Within EAM (force field), the (001) surface plane of Pd2Co (#71) (thickness t = 4.0 Å) is found to have an E_surf of 1.92 J m-2.